Within optB88-vdW//r²SCAN+rVV10, the reaction O-H* + Hf(MeCp)2Me(OMe) → O-Hf(MeCp)2Me* + MeOH (Hf(MeCp)2Me(OMe) = methoxo(methyl)bis(methylcyclopentadienyl)hafnium) at a full inhibitor layer of (dimethylamino)trimethylsilane (bound by SiMe3(NMe2) + H* → SiC3H9* + C2H7N; 2.5 per nm²), less one molecule per cell, on amorphous HfO2 with 6.7 OH per nm² (1.19 nm² cell) (remark: not checked against measurements; one patch of a glass that a learned potential made) is found to have a transition-state energy relative to the separated reactants of 0.19 eV, a barrier height measured from the adsorbed state of 1.61 eV, an inhibitor-induced shift in transition-state energy (inhibited minus uninhibited surface, each at its best site) of 0.96 eV, a ΔE_rxn (separated reactants → adsorbed products) of -0.85 eV and an E(separated products) − E(separated reactants) of -0.04 eV.